Calculations on SnPuRbBr6 (P312) with r²SCAN+U yield a ΔEf of -1.61 eV/atom.

With r²SCAN, we obtain for Fe4Sc3Si4 (Immm) a ΔEf of -0.57 eV/atom.

With r²SCAN+rVV10, we obtain for Sr2GeSe2S2 (P2_1/m) a ΔEf of -1.59 eV/atom.

With r²SCAN, we obtain for Cr3W3B4 (Amm2) a ΔEf of -0.35 eV/atom.

With r²SCAN+rVV10, we obtain for C8H8N18O8 (P-1) a ΔEf of -0.07 eV/atom.

Calculations on AgKCsP (P2_1/m) with r²SCAN+rVV10 yield a ΔEf of -0.43 eV/atom.

With r²SCAN+rVV10, we obtain for AgScTe2 (P2/m) a ΔEf of -0.89 eV/atom.

Calculations on MnHgPbCl6 (P-31c) with r²SCAN+U+rVV10 yield a ΔEf of -1.23 eV/atom.

Calculations on Al9Ni2La (I4_1/amd) with r²SCAN yield a ΔEf of -0.41 eV/atom.

Calculations on CsAcHgS3 (P21/m) with r²SCAN+rVV10 yield a ΔEf of -1.50 eV/atom.

Calculations on Y3RhIr2InSn2 (Amm2) with r²SCAN yield a ΔEf of -0.89 eV/atom.

Calculations on Re3S4Br (P2_1/c) with r²SCAN yield a ΔEf of -0.68 eV/atom.

With r²SCAN+U, we obtain for RbLaCu2F8 (I422) a ΔEf of -2.93 eV/atom.

With r²SCAN, we obtain for Ba2Ga3Te6O16F5 (P4/mbm) a ΔEf of -1.96 eV/atom.

Calculations on Nb4Zn (C2/m) with r²SCAN yield a ΔEf of 0.02 eV/atom.

With r²SCAN+rVV10, we obtain for In3TlBr8 (C2/m) a ΔEf of -0.90 eV/atom.

With r²SCAN, we obtain for InHgBa4 (P4/mmm) a ΔEf of -0.43 eV/atom.

Calculations on Cu6RhNiSr2 (R-3) with r²SCAN yield a ΔEf of 0.00 eV/atom.

With r²SCAN, we obtain for CrScLa2S6 (P2_1/c) a ΔEf of -2.08 eV/atom.

With r²SCAN, we obtain for ScCu4Si2 (P42/mnm) a ΔEf of -0.37 eV/atom.

Calculations on AgFe2Sc5 (I4/mcm) with r²SCAN yield a ΔEf of -0.06 eV/atom.

Calculations on PtPd8Fe2 (Immm) with r²SCAN yield a ΔEf of -0.07 eV/atom.

Calculations on Hg2Mg2CsAs3 (P-4m2) with r²SCAN+rVV10 yield a ΔEf of -0.47 eV/atom.

With r²SCAN, we obtain for Al2Zn15Zr2 (R-3m) a ΔEf of -0.17 eV/atom.